rock-salt MgO, (100) surface plane; the study of adsorption in HSE06 (starting from r2SCAN's structures); adsorption energy of H2O by HSE06: -0.45 eV
SbSeBr (P-3m1), (0001) surface plane; the study of adsorption in HSE06 (starting from r2SCAN+D4's structures); adsorption energy of H2O by HSE06: -0.04 eV